At the r2SCAN+rVV10 level, a freestanding (110)-oriented ZrO2 thin film 8 cation layers thick, cut from the ferroelectric orthorhombic Pca2_1 phase (ε_biaxial = -3%, bare slab, polar axis ∥ [001]) (remark: not checked against measurements; it may have no barrier to the lower form; only metastable) shows an effective co-ordination number of cation layer 1, counting inwards from the face whose vacuum level is higher of 5.5, an effective co-ordination number of cation layer 2, counting inwards from the face whose vacuum level is higher of 6.4, an effective co-ordination number of cation layer 3, counting inwards from the face whose vacuum level is higher of 6.8, an effective co-ordination number of cation layer 4, counting inwards from the face whose vacuum level is higher of 6.4, an effective co-ordination number of cation layer 5, counting inwards from the face whose vacuum level is higher of 6.6 and an effective co-ordination number of cation layer 6, counting inwards from the face whose vacuum level is higher of 6.8.
At the r2SCAN+rVV10 level, a freestanding (101)-oriented Hf0.5Zr0.5O2 thin film 8 cation layers thick, cut from the ferroelectric orthorhombic Pca2_1 phase (polar axis c, Hf and Zr in alternate planes, with 1 × (O replaced by N on the positive face and H⁺ added on the negative face) per 37 Å² cell) (remark: not checked against measurements) shows an effective CN in cation plane 1, counted from the surface toward which the polarization points of 4.5, an effective CN in cation plane 2, counted from the surface toward which the polarization points of 6.0, an effective CN in cation plane 3, counted from the surface toward which the polarization points of 6.8, an effective CN in cation plane 4, counted from the surface toward which the polarization points of 6.7, an effective CN in cation plane 5, counted from the surface toward which the polarization points of 6.8 and an effective CN in cation plane 6, counted from the surface toward which the polarization points of 6.8.
According to r2SCAN+rVV10, an isolated slab with 6 metal-atom layers built from bulk P21/c HfO2 in the (010) orientation (NH3 adsorbed on both faces, 1 per 26 Å² on each) (remark: not checked against measurements) has an effective co-ordination number of cation layer 1, counting inwards from each face and averaging the two of 6.2, an effective co-ordination number of cation layer 2, counting inwards from each face and averaging the two of 6.7 and an effective co-ordination number of cation layer 3, counting inwards from each face and averaging the two of 6.8.